| formula | system | theory | remark | isotropic hyperfine coupling constant A_iso of the 27Al nucleus with the most spin density, charge state -2 [MHz] |
|---|---|---|---|---|
| V_As near the interface of coherently strained In0.5Al0.5As on In0.5Ga0.5As(001) | distance into In0.5Al0.5As from interface 2: 8.1 Å, first coordination shell of 2 Al and 2 In | HSE06 | one site in one model; this method missed its lab check | 276.7 |